Computed values

* Ta3Mo5 (I4/mmm), (100) surface plane, slab thickness = 4.5 Å: HSE06 calculated VBM–CBM gap 0.0 eV
* Mg3Cd2Zn3O8 (P3m1), neutral Zn-on-Mg antisite (site 3 of 3), 48-atom cell, from the pure elements: HSE06 (remark: doubtful: it includes the strain energy of another functional's geometry) formation enthalpy 2.4 eV
* TlCrVI6 (P312): HISS calculated VBM–CBM gap 1.8 eV
* 2H-AgAlO2: evGW0@PBEsol calculated widest gap in the density of states around E_F 2.761 eV, calculated energy separation between the highest filled and lowest empty states 2.761 eV; vs experimental value: AgAlO2 (orthorhombic β, Pna21): band gap 2.95 eV
* Bi5SbS4Te5 (P1), neutral Bi vacancy (site 2 of 5), 30-atom cell: r2SCAN+D3(BJ) calculated widest gap in the density of states around E_F 0.760 eV, calculated energy separation between the highest filled and lowest empty states 0.000 eV
* Fe2AgS3 (P21/c), (010) surface, 9.2 Å film: HISS calculated VBM–CBM gap 0.0 eV
* VAl2Cl8 (C2/c), neutral Al vacancy, supercell of 44 atoms: sX-LDA (remark: doubtful) calculated widest gap in the density of states around E_F 2.282 eV
* AuSn3Sb2 (I4/mmm), Mg-on-Sn substitution (next to 4 Au and 2 Sb), sublattice concentration 1/15: r2SCAN substitution energy -0.4 eV
* Rh8Cu (I4/mmm): PBEsol density of states within about 0.2 eV of the Fermi energy 1.639 states/eV per atom
* Sc2SbSe (P-6m2), (11-20) surface plane, slab thickness = 7.9 Å: r2SCAN electron work function 3.9 eV
* CaRh2Ge2 (P4/nmm), (100) surface, 4.2 Å film: PBEsol electron work function 4.0 eV
* WO2F2, two-dimensional (2D) nanosheet: r2SCAN (remark: doubtful) conduction band minimum below the vacuum level 9.4 eV
* YMoN3 (Ama2): PBE0-1/3 calculated widest gap in the density of states around E_F 3.287 eV, calculated energy separation between the highest filled and lowest empty states 3.287 eV
* Ni2GaS3 (Cc), neutral Ga-on-Ni antisite (site 2 of 2), 36-atom cell, from the pure elements: r2SCAN formation enthalpy -0.6 eV
* Pt3Sn2 (Pnma), (001) surface plane, slab thickness = 8.8 Å: r2SCAN electron work function 4.9 eV
* Sc6Ir5Pt (Cmmm), (010) surface plane, slab thickness = 6.6 Å: mBEEF calculated VBM–CBM gap 0.0 eV
* orthorhombic Cu2ZnSiS4, Ti-on-Si substitution, sublattice concentration 1/4: r2SCAN+D3(BJ) (remark: doubtful: it includes the strain energy of another functional's geometry) substitution energy -1.7 eV
* Cd2In2O5 (R3m), (11-20) surface plane, slab thickness = 3.5 Å: r2SCAN surface energy γ 0.8 J/m2
* Y6Al2O (Fm-3m), (111) surface plane, slab thickness = 21.8 Å: PBEsol density of states within about 0.2 eV of the Fermi energy 0.953 states/eV per atom
* In3Ga (Pm-3m): r2SCAN atomic volume 24 Å3/atom
* Sr2MgIr3Sb4 (P-4m2): r2SCAN+SOC density of states within about 0.4 eV of the Fermi energy 0.485 states/eV per atom
* CoTeI, neutral Te-on-I antisite in a sheet, 36-atom cell: HSE06 (remark: doubtful) electron work function 5.9 eV
* CoAl2S4 (I4_1/amd): r2SCAN (remark: not the ground state) maximum spin magnetic moment on a single atom 2.431 μ_B
* MgSc2In (Cmcm), neutral Sc antisite on the In site, supercell of 32 atoms: r2SCAN density of states within about 0.4 eV of the Fermi energy 0.869 states/eV per atom